Crystal, Space group, Case, experiment, Method, Remark, Result
ordered Hf0.5Zr0.5N, "P4/mmm, No. 123", "(001) biaxial strain, ε = +1%", -, PBEsol, -, lattice constant a 3.232 Å; lattice constant c 4.516 Å; density 10.48 g/cm³; mean distance to the nearest neighbour 2.258 Å; shortest distance from N to its first shell of neighbours 2.258 Å; longest distance from N to its first shell of neighbours 2.285 Å
ordered Ge0.5Si0.5O2, "Cmmm, No. 65", under uniaxial strain of +2.4% in the [001] direction, -, PBEsol, -, lattice constant a 6.011 Å; lattice constant b 6.089 Å; lattice constant c 2.852 Å; density 5.241 g/cm³; mean distance to the nearest neighbour 1.812 Å; shortest distance from Ge to its first shell of neighbours 1.879 Å
Mo3InTe3, P63/m, +3% biaxial strain in the (0001) plane, unstrained Mo3InTe3 (P63/m): a = 9.342 Å, r2SCAN, -, lattice constant a 9.906 Å; lattice constant c 4.565 Å; density 6.724 g/cm³; mean distance to the nearest neighbour 2.880 Å; shortest distance from Mo to its first shell of neighbours 2.639 Å; longest distance from Mo to its first shell of neighbours 2.885 Å
zirconium oxide ZrO2, "P42/nmc, No. 137", "(110) biaxial strain, ε = -1%", "unstrained ZrO2 (tetragonal, P42/nmc): a = 5.11 Å (face-centred fluorite-type cell), density 6.1 g/cm³ (theoretical density)", PBEsol, -, lattice constant a 3.576 Å; lattice constant c 5.124 Å; density 6.244 g/cm³; mean distance to the nearest neighbour 2.078 Å; shortest distance from Zr to its first shell of neighbours 2.078 Å; longest distance from Zr to its first shell of neighbours 2.078 Å
Pb2TeSeO6, Pm, -, -, PBEsol, -, lattice constant a 4.421 Å; lattice constant b 5.673 Å; lattice constant c 6.688 Å; density 7.352 g/cm³; mean distance to the nearest neighbour 1.944 Å; β of the conventional cell 105.1 °
Ag2CuSn intermetallic, "Pm, No. 6", "(001) biaxial strain, ε = +2.4%", -, PBEsol, -, lattice constant a 5.166 Å; lattice constant b 4.692 Å; lattice constant c 5.650 Å; density 9.658 g/cm³; mean distance to the nearest neighbour 2.753 Å; shortest distance from Cu to its first shell of neighbours 2.712 Å
Si2P2O, "Cmc21, No. 36", -, -, PBE, -, lattice constant a 10.11 Å; lattice constant b 6.367 Å; lattice constant c 5.912 Å; density 2.342 g/cm³; mean distance to the nearest neighbour 1.904 Å; shortest distance from O to its first shell of neighbours 1.684 Å
ordered W0.75Mo0.25O3, "P4, No. 75", -, -, PBE, -, lattice constant a 5.291 Å; density 6.130 g/cm³; mean distance to the nearest neighbour 1.823 Å; longest distance from W to its first shell of neighbours 1.910 Å
BiFeO3, R3m, -, "BiFeO3 (perovskite, R3c): density 8.331 g/cm³ (from unit-cell volume)", PBE, -, lattice constant a 5.667 Å; lattice constant c 7.173 Å; density 7.813 g/cm³; mean distance to the nearest neighbour 1.982 Å
ordered In0.5Al1.5O3, "R3, No. 146", -, -, r2SCAN, -, lattice constant a 4.952 Å; lattice constant c 13.31 Å; density 5.142 g/cm³; mean distance to the nearest neighbour 1.893 Å
Ge2Sb2S5, "Cm, No. 8", -, -, r2SCAN, -, lattice constant a 12.28 Å; lattice constant b 5.477 Å; lattice constant c 8.611 Å; density 4.223 g/cm³; mean distance to the nearest neighbour 2.485 Å; β of the conventional cell 131.8 °
MnGeN2, P3m1, +2% biaxial strain in the (0001) plane, "unstrained MnGeN2 (MgGeN2 type, orthorhombic, Pna21): density 5.15 g/cm³ (hydrostatic displacement in CCl4)", PBE, not the ground state, lattice constant a 3.105 Å; lattice constant c 5.595 Å; density 5.532 g/cm³; mean distance to the nearest neighbour 1.924 Å; shortest distance from N to its first shell of neighbours 1.896 Å; longest distance from N to its first shell of neighbours 2.148 Å
chromium niobium sulfide CrNbS4, "Cmmm, No. 65", "(001) biaxial strain, ε = -0.75%", -, PBEsol, -, lattice constant a 7.964 Å; lattice constant b 8.088 Å; lattice constant c 3.378 Å; density 4.169 g/cm³; mean distance to the nearest neighbour 2.319 Å; shortest distance from Cr to its first shell of neighbours 2.281 Å
titanium tungsten niobium oxide TiW2NbO8, "P2/m, No. 10", "(010) biaxial strain, ε = +2%", -, PBEsol, -, lattice constant a 4.967 Å; lattice constant b 2.755 Å; lattice constant c 9.930 Å; density 7.780 g/cm³; mean distance to the nearest neighbour 1.995 Å; shortest distance from Ti to its first shell of neighbours 1.974 Å
indium aluminum selenide InAlSe3, "C2/m, No. 12", under uniaxial strain of +4.5% in the [100] direction, -, PBEsol, -, lattice constant a 17.07 Å; lattice constant b 3.878 Å; lattice constant c 7.540 Å; density 5.179 g/cm³; mean distance to the nearest neighbour 2.556 Å; shortest distance from In to its first shell of neighbours 2.549 Å
zirconium vanadium selenide ZrVSe4, "Pc, No. 7", "(001) biaxial strain, ε = -3.6%", -, PBEsol, -, lattice constant a 6.010 Å; lattice constant b 6.093 Å; lattice constant c 6.760 Å; density 6.226 g/cm³; mean distance to the nearest neighbour 2.492 Å; shortest distance from Se to its first shell of neighbours 2.376 Å